Computed values

Within HSE06, Sn₃Ag₂ (P-3m1, No. 164) is found to have a volume of 24.6 Å³/atom. Ag₂RuW (I-4m2, No. 119) was studied in PBEsol (remark: without LO-TO splitting), where its highest zone-center phonon equals 212 cm-1. Within PBEsol, B₂PN (R3m, No. 160) is found to have a volume of 8.7 Å³/atom. Within HSE06, ordered Zn₀.₅Mg₀.₅Se₀.₂₅Te₀.₇₅ (R3m, No. 160) (+1% uniaxial strain along [11-20]) is found to have a volume of 29.7 Å³/atom. Within r2SCAN, PbHgAg₂Te₄ (I-42m, No. 121) (remark: without LO-TO splitting) is found to have a highest zone-center phonon of 142 cm-1. Within LDA, ordered Cd₀.₂₅Hg₀.₂₅Zn₀.₅S (R3m, No. 160) (-3% uniaxial strain along [11-20]) is found to have a volume of 21.3 Å³/atom. Within PET-OMAD-S (machine-learned potential), RhRu₇ (P-6m2, No. 187) is found to have a formation energy of 0.00 eV/atom. Within r2SCAN, Mg₂SiGe₂ (Cm, No. 8) is found to have a volume of 21.1 Å³/atom. Al₇Ti (Fm-3m, No. 225) was studied in vdW-DF-C09, where its density of states within about 0.2 eV of the Fermi level equals 0.659 states/eV per atom. Within LDA, Fe₇Pt₂ (P-31m, No. 162) is found to have a density of states within about 0.2 eV of the Fermi level of 1.085 states/eV per atom, a spin polarisation near the Fermi level of -57.15 % and a largest spin moment on one atom of 2.658 μB. Within PBEsol, La₄Se₃SCl₄ (Pm, No. 6) (+2.4% biaxial strain in the (001) plane, other dimensions held) (remark: doubtful) is found to have a mean electronic relative permittivity of 6.928 and a long-wavelength refractive index (mean over directions) of 2.632. Within r2SCAN, CdTlGaSe2Te2 (C2) (on the lattice of CdInGaSe2Te2) (remark: doubtful) is found to have a static dielectric constant of 13.6.